According to PBEsol on HSE06 geometries, an O vacancy (charge +1; spin moment 1 μB; 3.5 Å into the amorphous La2O3 from the interface; nearest its centre are O at 2.4 Å, La at 2.5 Å and La at 2.5 Å) in a stack of amorphous La2O3/amorphous HfO2 heterostructure (remark: atoms' shifts narrowly missed their lab check; one small model of the interface) has a defect-induced initial-state O 1s core-level shift for one atom 2.4 Å from the defect center of 0.18 eV, a defect-induced initial-state La 3d binding-energy shift for one atom 2.5 Å from the defect center (lower-valued of 2 site types at that distance) of 0.14 eV, a defect-induced La 3d BE shift without final-state effects (one atom 2.5 Å from the defect center, higher signed value of the 2 site types there) of 0.26 eV, a defect-induced initial-state La 3d core-level shift for one atom 2.7 Å from the defect center of 0.19 eV, a defect-induced initial-state O 1s core-level shift for one atom 2.7 Å from the defect center of 0.13 eV and a defect-induced initial-state La 3d core-level shift for one atom 2.8 Å from the defect center of 0.06 eV.
At the PBEsol on r²SCAN geometries level, H on O's site (1.9 Å into the amorphous HfO2 from the electrode's outer plane; nearest its centre are H at 0.0 Å, O at 1.0 Å and Pt at 2.1 Å) in a stack of amorphous HfO2 between Pt(111) electrodes (remark: atoms' shifts narrowly missed their lab check; one small model of the interface; the stack has a lower, rebuilt form; includes a wider rearrangement of the stack; atoms move off their sites) shows a defect-induced initial-state O 1s core-level shift for one atom 1.0 Å from the defect center of 0.79 eV, a defect-induced initial-state Pt 4f core-level shift for one atom 2.1 Å from the defect center of 0.12 eV, a defect-induced initial-state O 1s core-level shift for one atom 2.6 Å from the defect center of 0.17 eV, a defect-induced initial-state Hf 4f binding-energy shift for one atom 2.6 Å from the defect center (lower-valued of 2 site types at that distance) of 0.05 eV, a defect-induced Hf 4f BE shift without final-state effects (one atom 2.6 Å from the defect center, higher signed value of the 2 site types there) of 0.42 eV and a defect-induced initial-state O 1s core-level shift for one atom 2.8 Å from the defect center of 0.04 eV.
At the PBEsol on HSE06+D3(BJ) geometries level, an O dangling bond (backed by three Hf) (charge -1; 1.5 Å into the amorphous HfO2 from the interface; nearest its centre are O at 0.0 Å, Hf at 2.1 Å and Hf at 2.2 Å) in a stack of single-layer MoS2 with an amorphous HfO2 overlayer (remark: atoms' shifts narrowly missed their lab check; one small model of the interface) shows a defect-induced initial-state O 1s core-level shift for one atom 3.8 Å from the defect center of -0.13 eV and a defect-induced initial-state O 1s core-level shift for one atom 3.9 Å from the defect center of -0.22 eV.
At the PBEsol on HSE06 geometries level, interstitial H (charge +1; 0.4 Å into the amorphous SiO2 from the interface; nearest its centre are H at 0.0 Å, Si at 1.5 Å and O at 2.4 Å) in a stack of SiO2/strained-Si0.75Ge0.25(001) (in-plane lattice constant of Si) (remark: atoms' shifts narrowly missed their lab check; one small model of the interface; the alloy is an ordered stand-in; includes a wider rearrangement of the stack) shows a defect-induced initial-state O 1s core-level shift for one atom 3.8 Å from the defect center of 0.23 eV.
At the PBEsol on HSE06 geometries level, an O vacancy with added F (charge +1; 4.0 Å into the amorphous InGaZnO4 from the interface; nearest its centre are F at 0.0 Å, Ga at 1.8 Å and Zn at 2.4 Å) in a stack of amorphous SiO2 on amorphous InGaZnO4 (model 2) (remark: atoms' shifts narrowly missed their lab check; one small model of the interface; includes a wider rearrangement of the stack; atoms move off their sites) shows a defect-induced O 1s BE shift without final-state effects (one atom 2.7 Å from the defect center, higher signed value of the 2 site types there) of 0.41 eV, a defect-induced initial-state O 1s core-level shift for one atom 2.8 Å from the defect center of 0.17 eV, a defect-induced initial-state O 1s core-level shift for one atom 2.9 Å from the defect center of 0.19 eV, a defect-induced initial-state Zn 2p core-level shift for one atom 3.1 Å from the defect center of 0.28 eV, a defect-induced initial-state O 1s binding-energy shift for one atom 3.1 Å from the defect center (lower-valued of 2 site types at that distance) of -0.16 eV and a defect-induced O 1s BE shift without final-state effects (one atom 3.1 Å from the defect center, higher signed value of the 2 site types there) of 0.24 eV.